First-principles data

At the DFT-r2SCAN level, ordered Hf0.25Zr0.75Al2 (R3m, No. 160) shows a density of states at the Fermi level with spin-orbit coupling of 0.20 per eV per atom and a cohesive energy per atom with spin-orbit coupling (SOC) of 4.87 eV per atom.
According to r2SCAN+U, Cs4NpO5 (I4, No. 79) has a n(Cs 5p) per atom summed over filled states of 5.9, an occupied Cs 5p band centre relative to the VBM of -7.82 eV, a n(Np 6d) per atom summed over filled states of 1.8, an occupied Np 6d band centre relative to the VBM of -2.55 eV, a n(Np 5f) per atom summed over filled states of 3.6 and an occupied Np 5f band centre relative to the VBM of -1.19 eV.
According to r2SCAN+rVV10, La6Ir2AsSe3 (C2/m, No. 12) has an average Bader charge of La of 1.59 e, an average Bader charge of Ir of -1.87 e, an average Bader charge of As of -1.69 e and an average Bader charge of Se of -1.36 e.
At the DFT-r2SCAN level, ordered YGa1.5Al1.5 (R-3m, No. 166) shows a formation energy from the elements of -0.5 eV per atom.
At the DFT-r2SCAN level, Ti3Sb2 (Pnma, No. 62) shows a Ti 3d contribution to N(E_F) in states per eV per Ti atom of 0.77, a Sb 5s contribution to N(E_F) in states per eV per Sb atom of 0.006 and a Sb 5p contribution to N(E_F) in states per eV per Sb atom of 0.075.
According to r2SCAN+rVV10, C6H9GdO9 (P21, No. 4) has a rigidity modulus of 15.4 GPa, a modulus of elasticity in tension of 38.2 GPa, a Poisson's ratio of 0.24, a ρ of 2.70 g/cc, a modulus of hydrostatic compression of 24.3 GPa and an A^U of 1.9.
According to r2SCAN+U+rVV10, Mo(SO4)2 (P-1, No. 2) has an n-type DOS effective mass of 6.8 mₑ, an effective DOS N_c (T = 300 K) of 4.5e+20 cm^-3, an energy distance to the next-lowest conduction band with the same spin orientation of 2.93 eV, an absolute energy difference between the majority- and minority-spin conduction band edges of 1.21 eV, a hole eff. mass of 2.4 mₑ and a hole density-of-states effective mass of 4.8 mₑ.
At the DFT-r2SCAN level, Rh2HfGe (Cmcm) shows a bare conduction-electron plasma energy E_p of 3.56 eV, an unscreened plasma energy (minimum over polarisation directions) of 2.72 eV, a first (lowest) plasmon energy of 15.53 eV, a total solar absorptance of an opaque surface of 51 %, a light transmittance τ_v of a 10 nm layer of 27 % and a width of the photon-energy range with hyperbolic dispersion of 0.19 eV.
At the DFT-r2SCAN level, K2Ge4O7 (P-3m1, No. 164) shows an in-plane (ab) hole effective mass of 5.0 mₑ and an effective hole mass along the crystallographic c axis of 1.3 mₑ.
According to DFT-r2SCAN, MgCoSn (P4/nmm, No. 129) has a relative change in magnetic moment per unit volumetric strain, (dM/M)/(dV/V) of 2.08 and a modulus of hydrostatic compression of 66.4 GPa.
According to DFT-r2SCAN, CrPd2Au6 (C2/m, No. 12) has a V/N of 17 A^3/atom.
According to r2SCAN+rVV10, C16H22N8NiO10 (P-1, No. 2) has a fully spin-polarised energy range at the top of the valence band of 0.06 eV and a conduction band edge splitting ΔE_c between spin channels of 0.00 eV.
According to DFT-r2SCAN, Sr2YBiO6 (R-3, No. 148) has a conduction-band effective mass parallel to the ab plane of 0.65 mₑ and a m_e* along c of 0.71 mₑ.
At the DFT-r2SCAN level, LiMgPd4Sn2 (R-3m, No. 166) shows a R(450 nm) of 22 %, a R(550 nm) of 51 %, a R(633 nm) of 76 % and a R(650 nm) of 80 %.
According to DFT-r2SCAN, Y2Co2Sn2C (C2/m, No. 12) has an elastic modulus c44 of 33.8 GPa, an elastic modulus c55 of 55.5 GPa, an elastic modulus c66 of 37.1 GPa, an elastic modulus c15 of 17.2 GPa, an elastic modulus c25 of 17.1 GPa and an elastic modulus c35 of -11.4 GPa.
At the DFT-r2SCAN level, CrMnB2 (Amm2) shows a plasma frequency of 2.20 eV, a v_F,rms of 2.30 ×10⁵ m/s, a product of resistivity and mean free path of 25.4 ×10⁻¹⁶ Ω m², a minimum unscreened plasma frequency of 2.16 eV, a maximum plasma frequency of 2.23 eV and a ρλ along the most favorable axis of 24.8 ×10⁻¹⁶ Ω m².
At the DFT-r2SCAN level, Y3Cu2Al9 (Immm) shows a main component V_zz of the EFG tensor at Cu of -1.17 ×10²¹ V/m², a Cu-site field-gradient asymmetry parameter of 0.96, an abs(C_Q) for Cu of 6.21 MHz and a highest ν_NQR(Cu) of 3.55 MHz.
According to r2SCAN+rVV10, PbZrO3 (R-3) has a formation energy from the elements of -2.7 eV per atom.
At the r2SCAN+rVV10 shifted to the HSE06 gap level, KTaI3Cl3 (R3m, No. 160) shows a calculated blueshift of the absorption onset from the bandgap of 0.01 eV, a direct absorption edge (α = 10 μm⁻¹) of 2.03 eV, a direct contribution to the absorption coefficient at 589 nm of 12 per μm and an ideal solar conversion efficiency of a 0.5 micron thick PV cell without phonon-assisted absorption of 23.5 %.
According to DFT-r2SCAN, Ba2IrAuGe (P4/nmm) has a real permittivity ε′ at 633 nm of 0.26 and an imaginary part of the dielectric function at 633 nm of 11.
According to r2SCAN+rVV10, Y2SnTe (P4/mmm, No. 123) has a worst-axis ρ_0λ of 45.0 ×10⁻¹⁶ Ω m².
According to DFT-r2SCAN, Ru4Ga3B2 (P4/mmm, No. 123) has a real permittivity ε′ at 633 nm of 4.7 and an imaginary part of the dielectric function at 633 nm of 16.
According to DFT-r2SCAN, DyRhSn (P-62m, No. 189) has a plasma frequency of 3.32 eV, a v_F,rms of 3.90 ×10⁵ m/s, a product of resistivity and mean free path of 20.0 ×10⁻¹⁶ Ω m², a minimum unscreened plasma frequency of 2.76 eV, a maximum plasma frequency of 4.23 eV and a ρλ along the most favorable axis of 12.4 ×10⁻¹⁶ Ω m².
At the DFT-r2SCAN level, Ta3Mo2Fe (P4/mmm, No. 123) shows a g(E_F) of 0.56 per eV per atom.
At the DFT-r2SCAN level, Ca3N2 (Pbcn) shows a m_e* along c of 0.30 mₑ, an electron effective mass along the a axis of 0.31 mₑ and an electron effective mass along the b axis of 0.33 mₑ.
According to DFT-r2SCAN, SrZn2GaAl (I4mm, No. 107) has a n(Al 3p) per atom summed over filled states of 3.1 and a centroid of the occupied Al 3p PDOS (E_F = 0) of -2.37 eV.
According to DFT-r2SCAN, RbCdIn6 (P4/mmm) has a real permittivity ε′ at 633 nm of -6.9 and an imaginary part of the dielectric function at 633 nm of 18.
According to DFT-r2SCAN, CeMnNi4 (F-43m, No. 216) has a real permittivity ε′ at 633 nm of -5.8 and an imaginary part of the dielectric function at 633 nm of 29.
At the DFT-r2SCAN level, La2Rh3AuGe4 (P-4m2, No. 115) shows a formation energy from the elements of -0.8 eV per atom.
At the DFT-r2SCAN level, YCoIn5 (P4/mmm) shows a R(450 nm) of 62 %, a R(550 nm) of 66 %, a R(633 nm) of 61 % and a R(650 nm) of 59 %.
According to r2SCAN+rVV10, Ag3Bi3MnSe8 (R-3m, No. 166) has an average volume of silver atoms by Bader partitioning of 19.1 Å3, an average volume of bismuth atoms by Bader partitioning of 23.8 Å3, an average volume of manganese atoms by Bader partitioning of 11.4 Å3 and an average volume of selenium atoms by Bader partitioning of 28.8 Å3.
According to r2SCAN+rVV10, YAs3S6 (P21/m) has a n(Y 4d) per atom summed over filled states of 1.8, a n(As 4s) per atom summed over filled states of 1.9, an occupied As 4s band centre relative to the VBM of -10.33 eV, a n(As 4p) per atom summed over filled states of 2.6, a n(S 3p) per atom summed over filled states of 4.5 and an occupied S 3p band centre relative to the VBM of -2.93 eV.